First-principles data

| crystal | symmetry | system | functional | remark | result |
|---|---|---|---|---|---|
| orthorhombic YSc2InN4 | Pmm2 | - | DFT-HSE06 | - | calculated smallest direct gap 1.821 eV |
| trigonal Ti2PtAl3 | P3m1 | - | PET-OMat-S (machine-learned potential) | - | elastic constant C44 22.09 GPa; Poisson's ratio (Hill average) 0.399; longitudinal speed of sound in a polycrystal 4.782 km/s; transverse speed of sound in a polycrystal 1.963 km/s; elastic Debye temperature 260.2 K |
| tetragonal BTO | - | under biaxial strain of -2.4% in the (110) plane, other dimensions fixed | DFT-r2SCAN | doubtful: two programs disagree under PBEsol | shortest distance from Ti to its first shell of neighbours 1.855 Å; longest distance from Ti to its first shell of neighbours 2.159 Å |
| cubic HfFe4Pd | F-43m | +4.5% [110]/[001] shear strain | TM | - | net moment 1.45 μB/atom |
| orthorhombic TaPd5 | Cmmm | +1.6% biaxial strain parallel to (010) | GAM | - | calculated band gap 0.00 eV |
| TiMo3N4 | P-6m2 | - | r2SCAN-L | - | energy of formation -0.81 eV/atom |
| monoclinic Mg2Si2As3P | C2 | - | PET-OMAD-S (machine-learned potential) | - | volume 22.6 Å³/atom |
| trigonal AgZn2 | P-3m1 | - | DFT-HSE06 | - | energy of formation -0.02 eV/atom |
| monoclinic In5P3AsSb | Cm | +1.5% biaxial strain parallel to (001) | DFT-PBEsol | - | volume 28.0 Å³/atom |
| tetragonal Zr2AgZn | P4/mmm | - | r2SCAN+SOC | - | calculated band gap 0.00 eV |
| orthorhombic SrSiO3 (strontium metasilicate) | P212121 | using the BaSiO3 cell parameters | DFT-HSE06 | - | calculated band gap 6.04 eV |
| trigonal Ge11Si5 | P3m1 | - | HISS | - | calculated smallest direct gap 1.229 eV |
| hexagonal K2BrCl | P-6m2 | - | DFT-PBEsol | - | volume 40.8 Å³/atom |
| rhombohedral Ca3Al2Te6 | R3 | -3% biaxial strain parallel to (0001) | DD-RSH-CAM | - | calculated smallest direct gap 2.215 eV |
| PtAl | C2/m | - | DFT-HSE06 | doubtful: it includes the strain energy of another functional's geometry | energy relative to the P213 structure 75.85 meV/atom |
| InB3N3P | R3m | - | PET-OMat-S (machine-learned potential) | - | volume 9.7 Å³/atom |